## ordered Hf0.5Ti0.5SeTe (space group P3m1)
r2SCAN results
calculated energy gap: 0.0 eV

## ordered Ti2Al0.5In0.5N (space group P-3m1), superlattice period 2 + 2
PBEsol results
heat of formation: -1.3 eV per atom

## TiVSi2 (space group Immm)
revTPSS results
electronic DOS in a window of about ±0.4 eV centered on the Fermi energy: 0.627 states/eV per atom

## RuPtNi2Si4 (space group Pm)
PBEsol results
heat of formation: -0.6 eV per atom